| Compound | Symmetry | Functional | Result |
|---|---|---|---|
| CaCu6Ge2 | P4/mmm | r²SCAN | average net Bader charge per Ca atom 1.41 e; average net Bader charge per Cu atom -0.06 e; average net Bader charge per Ge atom -0.53 e |
| Tl₃Mg₂VF₉ | P3̄m1 | r2SCAN+U | ⟨V_Bader⟩(Tl) 23.8 Å^3; ⟨V_Bader⟩(Mg) 4.6 Å^3; ⟨V_Bader⟩(V) 10.1 Å^3; ⟨V_Bader⟩(F) 13.1 Å^3 |
| Ba2NiFe10Sn2O22 | P-3m1 | r2SCAN+U | shear elastic modulus 68.4 GPa; Young's modulus of elasticity 178 GPa; Poisson ratio 0.30; D_calc 5.63 g cm⁻³; bulk modulus (K) 144 GPa; A^U 0.32 |
| SrPd₃Ga₅ | Cmcm | r²SCAN | plasma frequency 4.34 eV; √⟨v_F²⟩ 6.36 ×10⁵ m/s; electrical resistivity times electron MFP 17.9 ×10⁻¹⁶ Ω m²; minimum plasma frequency 2.69 eV; plasma frequency along the direction where it is highest 5.35 eV; ρλ product along the best axis 12.7 ×10⁻¹⁶ Ω m² |